Calculated properties

(11-20)-oriented AgCu4Al3 surface (P3m1), 6.8 Å thick film by DFT (r2SCAN) -> surface energy σ 1.2 J m-2
(001)-oriented Ag4TeO5 surface (I4/m), 7.8 Å thick film by DFT (r2SCAN) -> surface energy σ 0.7 J m-2
LiBaBO3 (P21/c), substitutional zinc on the boron site, Zn doping level: 25% by hybrid DFT (HSE06) -> lattice parameter along the a axis 6.654 Å, lattice parameter b 7.415 Å, length of lattice vector c 7.276 Å, mean dopant-site bond length (CN = 3) 1.867 Å, ΔV_atom/V_atom 4.852 %
MgRhSb (F-43m), Ca substituting for Mg, 1 in 8 by DFT (r2SCAN) -> lattice parameter along the a axis 6.243 Å, mean dopant-site bond length (CN = 4) 2.784 Å, ΔV_atom/V_atom 2.028 %
Nb3Ru (P4/mmm), neutral Ru vacancy, 32-atom cell by DFT-PBEsol -> near-Fermi-level density of states (DOS, window half-width ≈ 0.4 eV) 0.711 states/eV per atom
(001)-oriented MnFe4 surface (I4/mmm), 7.0 Å thick film by PET-OMat-S (machine-learned potential) -> surface energy σ 2.6 J m-2
CaMg4Ir (Pmma), neutral Ca-on-Ir antisite defect (Ca_Ir), relative to the pure elements, supercell of 24 atoms by DFT (r2SCAN) -> E_f 3.3 eV
CdMgZnO3 (Cmc21) by DFT (r2SCAN) (remark: doubtful: it includes the strain energy of another functional's geometry) -> ΔE_mix vs. P21 CdZn2O3 and P21 CdMg2O3 -4.252 meV atom⁻¹
vanadium disilicide (I4/mmm), neutral missing Si atom (Va_Si), 27-atom simulation cell, V-rich chemical potentials by DFT (r2SCAN) -> E_f 2.4 eV
La3Ga2Ge4 (C2/m) by PET-MAD-S 1.6 (machine-learned potential) -> bulk modulus B 57 GPa
AlB3N2P2 (Cm), freestanding sheet, 2-layer slab by TASK (remark: doubtful) -> electron affinity 3.3 eV
Zr2TiN2 (C2/m) by HISS -> near-Fermi-level density of states (DOS, window half-width ≈ 0.4 eV) 0.278 states/eV per atom
La2Ir (P-3m1), (10-10) surface, 3.6 Å film by DFT-PBEsol -> calculated VBM–CBM gap 0.0 eV
(11-20)-oriented Ta3C2 surface (R-3m), 7.8 Å thick film by hybrid DFT (HSE06) (remark: doubtful: it includes the strain energy of another functional's geometry) -> surface energy σ 3.8 J m-2
ordered GaAs0.625Sb0.375 (Pmm2), Ge replacing As (Ge_As) (site 1 of 4), on 1 of 10 sublattice sites by DFT (LDA) (remark: doubtful: it includes the strain energy of another functional's geometry) -> ΔE_sub 0.9 eV
potassium bromoplatinite (P4/mmm), Te replacing Br (Te_Br), on 1 of 16 sublattice sites by DFT (r2SCAN) -> calculated gap between the highest occupied and lowest unoccupied levels 0.528 eV
MgZr3Rh4 (R-3m) by r2SCAN+D3(BJ)-ATM -> mean atomic volume 17 A^3/atom
(11-20)-oriented CoNiCu2 surface (R3m), 3.7 Å thick film by HISS -> total magnetic moment per atom 0.8 μB per atom
(001)-oriented BaWN3 surface (C2/m), 12.4 Å thick film by DFT (r2SCAN) -> surface energy σ 1.1 J m-2
CaC12 (P6/mmm), sheet, 1 layer by PET-OMat-S (machine-learned potential) (remark: doubtful: it includes the strain energy of another functional's geometry) -> formation energy -0.1 eV/atom
palmierite-type Ba3Nb2O8 (R-3m), Lu substituting for Ba (6-fold site), 1 in 12 by DFT (r2SCAN) -> ΔE_sub 2.0 eV
LiBa2CuP2 (P-6m2) by SevenNet-l3i5 (machine-learned potential) -> elastic stiffness coefficient c44 27.33 GPa, Poisson's ratio (Voigt–Reuss–Hill average) 0.263, longitudinal sound velocity vl (polycrystalline) 4.364 km s⁻¹, polycrystalline shear wave velocity 2.475 km s⁻¹, Debye temperature from elastic constants 282.3 K
Cs2PdI2Cl4 (I4/mmm), K substituting for Cs, 1 in 8 by DFT-PBEsol -> ΔE_sub 0.4 eV
BiTe2 (C2/m), P replacing Te (P_Te) (site 3 of 4), on 1 of 24 sublattice sites by HSE06+D3(BJ) (remark: doubtful: the cell isn't fully relaxed) -> calculated widest DOS gap near the Fermi level EF 0.595 eV, calculated gap between the highest occupied and lowest unoccupied levels 0.000 eV
Pd2Ag5 (C2/m) by DFT (LDA) -> near-Fermi-level density of states (DOS, window half-width ≈ 0.4 eV) 0.296 states/eV per atom
ZrTiGe (Ima2) by AM05 (remark: doubtful: it includes the strain energy of another functional's geometry) -> formation energy -0.7 eV/atom
(001)-oriented Zr2Sn surface (Pnma), 9.1 Å thick film by DFT (LDA) -> near-Fermi-level density of states (DOS, window half-width ≈ 0.2 eV) 1.153 states/eV per atom
(110)-oriented Ta5Mn4Rh surface (P4/mmm), 8.5 Å thick film by DFT-PBEsol -> surface energy σ 2.9 J m-2
ordered Ta0.875Nb0.125N (C2), O replacing N (O_N) (site 4 of 4), on 1 of 24 sublattice sites by DFT (r2SCAN) -> lattice parameter along the a axis 6.478 Å, lattice parameter b 5.091 Å, length of lattice vector c 10.53 Å, mean dopant-site bond length (CN = 6) 2.252 Å, ΔV_atom/V_atom 0.068 %
Hg4Tl8TeSeO2 (C2/m) by MS0 -> mean atomic volume 29 A^3/atom
Sc2Co3Pt (R-3m), neutral Sc vacancy, 24-atom cell by DFT (r2SCAN) -> near-Fermi-level density of states (DOS, window half-width ≈ 0.4 eV) 0.674 states/eV per atom, spin polarization ratio near the Fermi energy -50.28 %, total spin magnetic moment of the cell 15.09 μ_B, maximum local spin moment 1.752 μ_B
(010)-oriented MnFeS3 surface (P21/m), 8.1 Å thick film by hybrid DFT (HSE06) (remark: doubtful: it includes the strain energy of another functional's geometry) -> surface energy σ 0.8 J m-2